CdZn$_{2}$S$_{3}$ (cadmium zinc sulfide) (space group P31m) was studied in DFT (PBEsol), where its ΔH$_{f}$ equals -0.75 eV per atom.